{"formula": "Na2AlFeO4", "sg": "P2/m", "xc": "DFT (PBEsol)", "formation energy per atom [eV atom⁻¹]": -2.01}